Calculated properties

| crystal | symmetry | case | functional | result |
|---|---|---|---|---|
| Hg3CdS4 | Pmn21 | - | r2SCAN+rVV10 | phonon band centre 154 cm-1; ΘD from the first moment of the phonon DOS 295 K; widest phononic band gap 76 cm-1; ZPE 28.6 meV/atom; cV(298 K) 0.222 J/(g K) |
| CaZn3(CO3)4 | R32 | valence-band holes | r2SCAN with spin–orbit coupling | thermoelectric power at 300 K and a carrier density of 1e+18 cm⁻³ 664 uV/K; thermoelectric power at 300 K and a carrier density of 1e+19 cm⁻³ 467 uV/K; thermoelectric power at 300 K and a carrier density of 1e+20 cm⁻³ 276 uV/K; thermoelectric power at 300 K and a carrier density of 1e+21 cm⁻³ 121 uV/K |